With evGW0@PBEsol, we obtain for YBiIn$_{2}$O$_{6}$ (#164) (superlattice, 1/1 stacking) a calculated energy gap of 2.2 eV.
With r2SCAN, we obtain for Ag4PtAu (P-3m1) (2 + 2 superlattice) a calculated energy gap of 0.0 eV.
Calculations on Hf$_{4}$CuZnGa$_{2}$ (#166) with LDA yield a calculated energy gap of 0.0 eV.
Calculations on ordered Si$_{0.5}$Sn$_{0.25}$Ge$_{0.25}$ (#115) (superlattice, 3/3 stacking) with HSE06 yield a calculated energy gap of 0.7 eV.
Experimentally, HgInGaS4 (phase not stated) has a band gap of 2.3 eV (hexagonal). With HSE06@PBE, we obtain for HgInGaS$_{4}$ (#82) (superlattice, 1/1 stacking) a calculated energy gap of 2.3 eV.
Calculations on VSnO4 (P-421m) (2 + 2 superlattice) with HSE06 yield a calculated energy gap of 2.8 eV.
Calculations on Mn2Al4GaGe (P-3m1) (2 + 2 superlattice) with EV93 yield a calculated energy gap of 0.0 eV.
Calculations on CsRbKCu3AsP (R3m, rhombohedral) (periodic 1/1 multilayer) with TPSSh yield a calculated energy gap of 2.0 eV.
With rSCAN, we obtain for Ir$_{3}$SiGe (#10) (superlattice, 1/1 stacking) a calculated energy gap of 0.0 eV.
Calculations on Mg$_{3}$ZnSe$_{2}$Te$_{2}$ (#25) with r²SCAN+D4 yield a calculated energy gap of 2.2 eV.
Calculations on LaAmI$_{6}$ (#147) (superlattice, 2/2 stacking) with HSE06 (remark: doubtful) yield a calculated energy gap of 1.0 eV.
Calculations on Ti$_{2}$TaNbBi$_{2}$ (#99) (superlattice, 1/1 stacking) with HSE06 yield a calculated energy gap of 0.0 eV.